Calculated properties

[r²SCAN+U] SrCu2(SeO3)2Cl2 in P21, no. 4: formation energy = -1.36 eV/atom
[r2SCAN] Zr2TiBi in P4/mmm, no. 123: formation energy = -0.26 eV/atom
[r2SCAN] Zn2RhF8 in C2/m: formation energy = -2.14 eV/atom
[r²SCAN+rVV10] C24H20O4PRe in I-4, no. 82: formation energy = -0.17 eV/atom
[r2SCAN] Gd2Pd3PtSn2 in P3m1, no. 156: formation energy = -0.92 eV/atom
[r2SCAN] VCrRhIr in Pmmm, no. 47: formation energy = -0.35 eV/atom
[r²SCAN+rVV10] K2LaInBr6 in P21/c, no. 14: formation energy = -1.82 eV/atom
[r2SCAN] SrAg2F11 in I4/mcm: formation energy = -1.58 eV/atom
[r²SCAN+U] Na3Ni2FeO6 in C2/m, no. 12: formation energy = -1.50 eV/atom
[r2SCAN] Na3Pb2TcO6 in C2/m: formation energy = -1.50 eV/atom
[r2SCAN] Nb6W5Mn in Immm, no. 71: formation energy = 0.00 eV/atom
[r²SCAN+rVV10] CsLiCrTe3 in P21/m: formation energy = -0.80 eV/atom
[r2SCAN] KCuMnSe2S in Cmcm, no. 63: formation energy = -0.80 eV/atom
[r2SCAN] Mg8CuGa2 in C2/m, no. 12: formation energy = -0.07 eV/atom
[r2SCAN] Sr2Cu12Zn5 in R-3m, no. 166: formation energy = -0.07 eV/atom
[r²SCAN+rVV10] C30H24CdN4O8 in P-1: formation energy = -0.29 eV/atom